formula, space group, system, theory, remark, result
Mn₂Fe₅GaN₈, I-4m2, (112) surface, DFT (r2SCAN), -, workfunction 4.5 eV
Cs₄(CN)Cl₃, Aem2, (101) surface, DFT (r2SCAN), perhaps lowered by a distortion, γ_surf 0.2 J/m²
V5Mn4C2, I4/mmm, -, DFT (r2SCAN), -, bulk modulus B0 137 GPa
In₂CrTe₆, P-1, -, r2SCAN+rVV10, -, maximum on-site magnetic moment 3.13 Bohr magnetons; energetic preference for ferromagnetism over the lowest-lying alternative ordering -2 meV per magnetic atom